| Formula | Space group | Case | Functional | Remark | Result |
|---|---|---|---|---|---|
| monoclinic hafnium(IV) oxide | P2₁/c, monoclinic | silicon–sulfur complex (SiHf–SO), charge -1, spin 1/2, on the O site with 4 Hf at a mean 2.20 Å, about C1 symmetry, nucleus: Si with 3 O at 1.66 to 1.70 Å and 1 S at 2.26 Å, part of the defect and with the most spin | DD-PBE0 on HSE06 geometries | this charge is never the stable one | net spin on the atom (in its Voronoi cell) 0.394 electrons |
| carbon (C) | Fd3̄m, cubic | nitrogen–germanium complex (NC–GeC), charge 0, spin 1/2, about Cs symmetry, nucleus: C with 4 C at 1.49 to 1.55 Å, 1.49 Å from the atom with the most spin, mean of 2 alike | r2SCAN on HSE06 geometries | - | net spin on the atom (in its Voronoi cell) -0.005 electrons |
| rutile TiO2 | P42/mnm | Ta on Ti's site, charge 0, spin 1/2, about C2v symmetry, nucleus: O with 3 Ti at 1.86 to 2.03 Å, 2.03 Å from the atom with the most spin, mean of 2 alike, the higher in isotropic coupling's size of 2 such | r2SCAN on HSE06 geometries | the defect's images may have set the spin's place | net spin on the atom (in its Voronoi cell) 0.009 electrons |
| rutile SnO2 | P42/mnm | Ca on Sn's site, charge -1, spin 1/2, about Cs symmetry, nucleus: Sn with 6 O at 1.99 to 2.08 Å, 4.77 Å from the atom with the most spin | DD-PBE0 on HSE06 geometries | - | net spin on the atom (in its Voronoi cell) 0.000 electrons |
| Si2N2O | Cmc21 | C on N's site next to P on Si's site, charge -1, spin 1/2, about C1 symmetry, nucleus: Si with 1 O at 1.63 Å and 3 N at 1.71 to 1.74 Å, 3.0 Å from the atom with the most spin | r2SCAN on HSE06 geometries | this charge is never the stable one | net spin on the atom (in its Voronoi cell) 0.012 electrons |
| hafnium zirconate (HfZrO₄) | Pc, monoclinic | hydrogen–yttrium complex (Hᵢ–Y_Hf), polar orthorhombic phase, Hf and Zr in alternate (001) planes, charge +1, spin 1/2, about C1 symmetry, nucleus: Y with 8 O at 2.14 to 3.06 Å and 1 H at 2.74 Å, part of the defect, 2.38 Å from the atom with the most spin | DD-PBE0 on HSE06 geometries | - | net spin on the atom (in its Voronoi cell) -0.001 electrons |
| diamond cubic elemental silicon | Fd3̄m, cubic | selenium–boron complex (SeSi–BSi), charge 0, spin 1/2, about Cs symmetry, nucleus: Si with 4 Si at 2.36 to 2.37 Å, 5.87 Å from the atom with the most spin, mean of 2 alike | DD-PBE0 on HSE06 geometries | probably depends on the cell's size | net spin on the atom (in its Voronoi cell) 0.006 electrons |
| cubic gallium monophosphide | - | silicon–oxygen complex (SiGa–OP), charge +1, spin 1/2, about Cs symmetry, nucleus: Ga with 3 P at 2.33 to 2.36 Å, with the most spin, mean of 2 alike | PBEsol on HSE06 geometries | this charge is never the stable one | net spin on the atom (in its Voronoi cell) 0.210 electrons |
| zinc-blende gallium monoarsenide | - | vacancy–tellurium complex (VGa–TeAs), charge -1, spin 1/2, about Cs symmetry, nucleus: Te with 3 Ga at 2.63 to 2.65 Å, part of the defect, 3.71 Å from the atom with the most spin | DD-PBE0 on HSE06 geometries | sensitive to the k-mesh | net spin on the atom (in its Voronoi cell) 0.009 electrons |
| hafnium(IV) silicate (HfSiO₄) | I4₁/amd, tetragonal | nickel at the hafnium position (NiHf), charge 0, spin 1, about C1 symmetry, nucleus: Ni with 6 O at 2.02 to 2.21 Å, part of the defect and with the most spin | DFT-HSE06 | - | net spin on the atom (in its Voronoi cell) 1.781 electrons; net s spin on the atom (in its PAW sphere) 0.003 electrons; net p spin on the atom (in its PAW sphere) 0.003 electrons; net d spin on the atom (in its PAW sphere) 1.756 electrons |
| 3C-SiC | F-43m | Cu on Si's site, 3C polytype, charge -1, spin 1, about C3v symmetry, nucleus: Si with 4 C at 1.86 to 1.90 Å, 3.06 Å from the atom with the most spin, mean of 6 alike | DD-PBE0 on HSE06 geometries | - | net spin on the atom (in its Voronoi cell) 0.014 electrons |
| alpha-aluminum(III) oxide | R3̄c, rhombohedral | manganese at the aluminum position (MnAl), charge 0, spin 2, about C1 symmetry, nucleus: Mn with 6 O at 1.88 to 2.08 Å, part of the defect and with the most spin | PBEsol on HSE06 geometries | - | net spin on the atom (in its Voronoi cell) 3.585 electrons |
| cubic yttrium sesquioxide | - | silicon–nitrogen complex (SiY–NO), charge +3, spin 1/2, on the Y site with 6 O at a mean 2.28 Å, about C1 symmetry, nucleus: Si with 3 O at 1.64 to 1.66 Å and 1 N at 1.81 Å, part of the defect, 1.81 Å from the atom with the most spin | DD-PBE0 on HSE06 geometries | - | net spin on the atom (in its Voronoi cell) 0.002 electrons |
| zinc-blende SiGe | - | cobalt at an interstitial site (Coᵢ), an ordered alloy, charge 0, spin 3/2, about Td symmetry, nucleus: Ge with 4 Si at 2.40 to 2.43 Å and 1 Co at 2.80 Å, 2.8 Å from the atom with the most spin, mean of 6 alike | DFT-HSE06 | - | net spin on the atom (in its Voronoi cell) 0.000 electrons; net s spin on the atom (in its PAW sphere) 0.005 electrons; net p spin on the atom (in its PAW sphere) -0.009 electrons; net d spin on the atom (in its PAW sphere) 0.004 electrons |
| monoclinic zirconium(IV) oxide | - | silicon–magnesium complex (SiZr–MgZr), charge -1, spin 1/2, about C1 symmetry, nucleus: Si with 4 O at 1.60 to 1.68 Å, part of the defect, 3.28 Å from the atom with the most spin | r2SCAN on HSE06 geometries | this charge is never the stable one | net spin on the atom (in its Voronoi cell) -0.001 electrons |
| diamond-cubic germanium | Fd3̄m, cubic | substitutional chromium atom (CrGe), at the measured lattice, charge -1, spin 3/2, about C3v symmetry, nucleus: Ge with 4 Ge at 2.45 to 2.46 Å, 6.17 Å from the atom with the most spin, mean of 6 alike | DD-PBE0 on HSE06 geometries | may be spin-contaminated; sensitive to the k-mesh | net spin on the atom (in its Voronoi cell) -0.013 electrons |